DFT results

At the PBEsol on HSE06 geometries level, a Ga–F defect pair (GaZr–FO) in baddeleyite (ZrO<sub>2</sub>) (charge +1, spin 1/2, on the O site with 3 Zr at a mean 2.09 Å, about C1 symmetry, nucleus: Zr with 7 O at 2.03 to 2.30 Å, 2.3 Å from the atom with the most spin) (remark: a lower, rearranged state exists) shows a ⁹¹Zr quadrupole coupling constant C<sub>Q</sub> of -23.5 MHz and a Voronoi spin population of the atom of -0.010 electrons.